When the MgCoGe(100) surface (P4/nmm) (5.8 Å thick) is calculated with HISS, the vacuum work function is 4.1 eV.